H2 adsorbed on amorphous HfO2 with 6.7 OH per nm², carrying the product of O-H* + Ru(cymene)(chd) → O-Ru(cymene)(chd·H)* (1.19 nm² cell) was studied in r2SCAN+rVV10 (remark: not checked against measurements; one patch of a glass that a learned potential made), where its adsorption energy for molecular (undissociated) adsorption, negative if favourable equals -0.13 eV. Bis(ethylcyclopentadienyl)ruthenium adsorbed on a full inhibitor layer of phenol (bound by phenol + OH* → C6H5O* + H2O; 4.1 per nm²) on non-crystalline SiO$_2$ with 4.1 surface OH groups per square nanometer (lateral cell area: 1.45 nm²) was studied in rev-vdW-DF2//r2SCAN+rVV10 (remark: not checked against measurements; one patch of a glass that a learned potential made; the slab has a lower form), where its adsorption energy for molecular (undissociated) adsorption, negative if favourable equals -0.80 eV. MoCl5 adsorbed on a full inhibitor layer of aniline (bound by aniline → C6H6N* + ½ H2; 3.9 per nm²) on clean (100) surface of copper (lateral cell area: 1.01 nm²) was studied in optB88-vdW//r2SCAN+rVV10 (remark: not checked against measurements; it binds more strongly between the inhibitors; the adsorbed precursor is ionized, so this holds only at about one per cell), where its adsorption energy for molecular (undissociated) adsorption, negative if favourable equals -1.25 eV. H2 adsorbed on Si(100)-(2×1), with one H on each dimer atom, carrying the product of Mo(C6H6)2 → Mo(C6H6)* + C6H6 (lateral cell area: 1.18 nm²) was studied in r2SCAN+rVV10 (remark: not checked against measurements; a bond of the adsorbed molecule is much longer than in the gas; the precursor's own reaction is doubtful), where its adsorption energy for molecular (undissociated) adsorption, negative if favourable equals -0.78 eV. Tris(tert-butoxy)(hydroxy)silane adsorbed on a full inhibitor layer of butanethiol (bound by BuSH → C4H9S* + ½ H2; 5.7 per nm²) on clean (0001) surface of ruthenium (lateral cell area: 1.57 nm²) was studied in optB88-vdW//r2SCAN+rVV10 (remark: not checked against measurements), where its adsorption energy for molecular (undissociated) adsorption, negative if favourable equals -0.97 eV. Within optB88-vdW//r2SCAN+rVV10, H2 adsorbed on TiN(111), with a full layer of O in the places of the next N, and H on one O in three, carrying the product of O-H* + MoCp2H2 → O-MoH(C5H5)2* + H2 (0.93 nm² cell) (remark: not checked against measurements; the precursor's own reaction is doubtful; the reference surface relaxed to a lower form) is found to have an adsorption energy for molecular (undissociated) adsorption, negative if favourable of -0.14 eV. Methoxo(methyl)bis(methylcyclopentadienyl)hafnium adsorbed on a full inhibitor layer of butanethiol (bound by BuSH → C4H9S* + ½ H2; 6.1 per nm²) on bare W(110) (1.48 nm² cell) was studied in optB88-vdW//r2SCAN+rVV10 (remark: not checked against measurements), where its adsorption energy for molecular (undissociated) adsorption, negative if favourable equals -0.76 eV. MoCl5 adsorbed on a full inhibitor layer of 2,2,6,6-tetramethyl-3,5-heptanedione (enol) (bound by Hthd + OH* → C11H19O2* + H2O; 1.8 per nm²), less one molecule per cell, on non-crystalline Al$_2$O$_3$ with 7.2 surface OH groups per square nanometer (lateral cell area: 1.11 nm²) was studied in optB88-vdW//r2SCAN+rVV10 (remark: not checked against measurements; energies may be too low, as the slab itself rearranged; one patch of a glass that a learned potential made; the slab has a lower form), where its adsorption energy for molecular (undissociated) adsorption, negative if favourable equals -2.21 eV. Within optB88-vdW//r2SCAN+rVV10, tetrakis(dimethylamido)hafnium adsorbed on a full inhibitor layer of phenol (bound by phenol → C6H5O* + H*; 1.7 per nm²) on amorphous Si$_3$N$_4$ surface with 4.3 NH$_2$ nm⁻² and 4.3 NH nm⁻² (lateral cell area: 1.16 nm²) (remark: not checked against measurements; one patch of a glass that a learned potential made; the slab has a lower form) is found to have an adsorption energy for molecular (undissociated) adsorption, negative if favourable of -1.41 eV.